{"formula": "ScInN2", "sg": "Pmmn", "xc": "PBEsol on HSE06 bands + SOC", "directionally averaged hole mobility at 300 K [cm²/Vs]": 144.6}
{"formula": "In1 N4 Sc1 Y2", "sg": "P4mm, #99", "xc": "PBEsol on HSE06 bands + SOC", "directionally averaged hole mobility at 300 K [cm²/Vs]": 105.3, "hole drift mobility μp (⊥ c, T = 300 K) [cm²/Vs]": 147.7, "average μh in the strain plane at 300 K [cm²/Vs]": 147.7}